First-principles data

La2MgSnO6 (P2_1/c) by DFT (r2SCAN) -> ε_∞ 4.23, phonon contribution to the static permittivity 17.4, refractive index 2.06, birefringence magnitude 0.036, sub-bandgap reflectance 0.119, optical polarizability 16.1 Å³ per formula unit
MgPd2F8 (C2/m) by hybrid DFT (HSE06) -> ε_∞ 3.18, refractive index 1.78, birefringence magnitude 0.279, sub-bandgap reflectance 0.079, optical polarizability 13.6 Å³ per formula unit
Sr3CoSb2O9 (C2/m) by hybrid DFT (HSE06) -> ε_∞ 3.87, refractive index 1.97, birefringence magnitude 0.022, sub-bandgap reflectance 0.106, optical polarizability 22.4 Å³ per formula unit
Ca3AlAs3 (Pnma) by hybrid DFT (HSE06) -> ε_∞ 8.20, refractive index 2.86, birefringence magnitude 0.077, sub-bandgap reflectance 0.233, optical polarizability 29.0 Å³ per formula unit